## ZrNiSn half-Heusler
r2SCAN+rVV10 results
E_f: -0.77 eV per atom